At the DFT (r2SCAN) level, an O atom (bonded to 1 In and 3 Zn; 3.82 Å from the defect) at interstitial H (charge -1; as H on metal; nearest metals Ga at 1.8 Å, Zn at 1.8 Å, Zn at 2.0 Å, Ga at 2.7 Å and In at 3.5 Å) in a-InGaZnO4 (cooling rate 270 K/ps) (remark: such values missed their lab check; a learned potential made the glass; usually not the lowest form at this charge) shows a quadrupole coupling C_Q of ¹⁷O of -4.76 MHz and a field-gradient asymmetry η of 0.54.